First-principles data

compound & symmetry & case & theory & result \\
\hline
tetragonal C$_3$N$_2$V$_2$Zr$_3$ & I4/mmm, no. 139 & - & MACE-MPA-0 (machine-learned potential) & lowest optical phonon at the zone centre (negative if imaginary) 100.4 cm⁻¹ \\
triclinic C$_{18}$H$_4$I$_4$N$_4$S$_4$ & P$\bar{1}$, no. 2 & - & rVV10 & lowest optical phonon at the zone centre (negative if imaginary) 26.91 cm⁻¹ \\
cubic AgPt$_7$ & Fm$\bar{3}$m, no. 225 & - & DFT-HSE06 & lowest optical phonon at the zone centre (negative if imaginary) 86.99 cm⁻¹ \\
monoclinic Ca$_2$LaMg$_4$Si$_4$Y & C2/m, no. 12 & - & MACE-MPA-0 (machine-learned potential) & lowest optical phonon at the zone centre (negative if imaginary) 33.52 cm⁻¹ \\
cubic CoV$_7$ & Im$\bar{3}$m, no. 229 & - & DFT-PBEsol & lowest optical phonon at the zone centre (negative if imaginary) 109.5 cm⁻¹ \\
rhombohedral H$_2$O$_2$U & R$\bar{3}$m, no. 166 & - & rVV10 & lowest optical phonon at the zone centre (negative if imaginary) 136.3 cm⁻¹ \\
CaInI3 & P21/m & - & rVV10 & lowest optical phonon at the zone centre (negative if imaginary) 30.34 cm⁻¹ \\
tetragonal GeNb$_2$Ni$_2$Si$_3$ & P4mm, no. 99 & - & DFT-HSE06 & lowest optical phonon at the zone centre (negative if imaginary) 31.39 cm⁻¹ \\
tetragonal Ag$_4$Cu$_4$Ir & I4/mmm, no. 139 & - & DFT-PBEsol & lowest optical phonon at the zone centre (negative if imaginary) 75.23 cm⁻¹ \\
monoclinic C$_7$H$_4$Cl$_2$Se & P2$_1$/m, no. 11 & - & rVV10 & lowest optical phonon at the zone centre (negative if imaginary) 24.67 cm⁻¹ \\
BaSi4O9 & C2 & - & DFT-PBEsol & lowest optical phonon at the zone centre (negative if imaginary) 39.50 cm⁻¹; mean electronic relative permittivity 3.153; long-wavelength refractive index (mean over directions) 1.776 \\
tetragonal Al$_5$IrMo$_4$ & P4/mmm, no. 123 & - & DFT-HSE06 & lowest optical phonon at the zone centre (negative if imaginary) 34.06 cm⁻¹ \\
MgZnMo2N4 & P-3m1 & - & PET-OMat-S (machine-learned potential) & lowest optical phonon at the zone centre (negative if imaginary) 57.56 cm⁻¹ \\
hexagonal AuCd$_4$In$_2$Ir & P$\bar{6}$m2, no. 187 & - & PET-MAD-S 1.6 (machine-learned potential) & lowest optical phonon at the zone centre (negative if imaginary) 39.58 cm⁻¹ \\
tetragonal NbO$_4$Tl$_3$ & I$\bar{4}$2m, no. 121 & - & SevenNet-l3i5 (machine-learned potential) & lowest optical phonon at the zone centre (negative if imaginary) -57.16 cm⁻¹ \\
tetragonal Co$_3$Ni & P4/mmm, no. 123 & - & PET-OMat-S (machine-learned potential) & lowest optical phonon at the zone centre (negative if imaginary) 151.5 cm⁻¹ \\
AuGaF5 & P4/n & - & rVV10 & lowest optical phonon at the zone centre (negative if imaginary) 19.62 cm⁻¹ \\
MgGeH6 & R-3 & - & WC & lowest optical phonon at the zone centre (negative if imaginary) 195.4 cm⁻¹ \\
hexagonal Ag$_3$Ga$_2$Sr & P6/mmm, no. 191 & - & PET-OMat-S (machine-learned potential) & lowest optical phonon at the zone centre (negative if imaginary) 59.75 cm⁻¹ \\
Ta2Fe3Al & P4/mmm & - & PET-OMat-S (machine-learned potential) & lowest optical phonon at the zone centre (negative if imaginary) 80.54 cm⁻¹ \\
tetragonal Ni$_2$PtTi & P4/mmm, no. 123 & - & PET-OMat-S (machine-learned potential) & lowest optical phonon at the zone centre (negative if imaginary) 149.9 cm⁻¹ \\
SiGe8C & R3m & - & MACE-MPA-0 (machine-learned potential) & lowest optical phonon at the zone centre (negative if imaginary) 43.03 cm⁻¹ \\
Ti2PdNi3Al2 & P3m1 & - & PET-OMat-S (machine-learned potential) & lowest optical phonon at the zone centre (negative if imaginary) 87.61 cm⁻¹ \\
cubic B$_{12}$Yb & Fm$\bar{3}$m, no. 225 & at the lattice parameters of PuB$_{12}$ & PBEsol+D3(BJ)-ATM & lowest optical phonon at the zone centre (negative if imaginary) 50.20 cm⁻¹ \\